BaCu2S2 in I4/mmm
functional: HSE06
calculated Eg^dir: 1.44 eV
expt.: BaCu2S2 (α, Pnma): band gap = 2.3 eV

wurtz-kesterite Cu2ZnGeO4
functional: HSE06+D3
calculated Eg^dir: 1.15 eV
density ρ: 5.86 g/cc
decomposition energy (negative if stable): 136 meV atom⁻¹